DFT results

compound	space group	case	experimental value	method	resistivity from phonons at 300 K (in the basal plane) [μΩ cm]	resistivity from phonons at 300 K (along c) [μΩ cm]	electron-phonon coupling constant λ	electrons' mean free path at 300 K [nm]
nickeline (NiAs)	P63/mmc	+1% biaxial strain in the (0001) plane	unstrained NiAs (niccolite, P63/mmc): resistivity 200 μΩ cm (natural mineral sample)	DFT (r2SCAN)	15.15	16.16	0.506	6.024
hexagonal vanadium aluminium carbide (V2AlC)	P63/mmc	with the lattice vectors of Ti2AlC	unstrained V2AlC (211 MAX phase, P63/mmc): resistivity 25 μΩ cm (300 K)	DFT (PBEsol)	25.01	43.14	0.319	4.914
ScSe	P63/mmc	on the lattice of ScTe	-	DFT (r2SCAN)	154.7	49.18	0.566	2.604
hcp hafnium metal	P63/mmc	+2% (0001) biaxial strain	unstrained Hf (P63/mmc): electron–phonon coupling constant 0.34 (by McMillan's formula); unstrained Hf (hexagonal, P63/mmc): resistivity 32 μΩ cm (single crystal, in the basal plane, 273 K), resistivity 32.7 μΩ cm (single crystal, along c, 273 K)	DFT (PBEsol)	31.36	31.54	0.436	4.727